First-principles data

4H-SiC, vanadium atom occupying a Si lattice site neighboring a F atom occupying a C lattice site, 4H polytype, charge +1, spin 3/2, on the hexagonal site of C and the quasi-cubic site of Si, about C1 symmetry, nucleus: V with 3 C at 2.00 to 2.04 Å and 1 F at 2.05 Å, part of the defect and with the most spin by r2SCAN on HSE06 geometries (remark: transition-metal guests' couplings missed their lab check; this charge is never the stable one; a state with opposed spins is lower; the ground state is unsure; the orbital term is left out, and may be large) → isotropic part of the ⁵¹V A tensor -7.89 MHz, A_dip(⁵¹V) (A_∥ = A_iso + 2A_dip) 13.0 MHz